compound  symmetry  case  method  remark  defect formation energy at mid-gap [eV]
delafossite AgGaO₂  R3̄m  antisite gallium on the silver sublattice, in equilibrium with the host's decomposition products  r2SCAN with HSE06 band edges  further charges may be stable  3.50
orthorhombic Rb₂CuTaSe₄  Fddd  nitrogen substitutional on selenium, in the growth environment that most promotes this defect  r2SCAN+rVV10 with HSE06 band edges  further charges may be stable  2.15